Computed values

Within DFT (r2SCAN), tungsten(III) fluoride (space group R-3c, #167) is found to have a density of 7.11 g/cm³ and a cohesive energy of 4.85 eV/atom. Within r2SCAN+U, Na2MgMn4Cl13 (space group C2/m) is found to have a formation energy of -1.70 eV/atom. Within DFT (r2SCAN), Fe3Rh (space group P4/mmm, #123) is found to have a largest atomic moment of 3.15 μB, a magnetisation of 2.23 T, a size of the spin polarisation at Fermi level of 39 % and a lead of parallel spins over the best other order of 74 meV per magnetic atom. When Fe0.75Rh0.25 (alloy) is measured, the saturation moment per atom is 2.39 μB (0 K). frankdicksonite (barium difluoride) was studied in PBE0, where its net magnetic moment equals 0.00 μB/atom.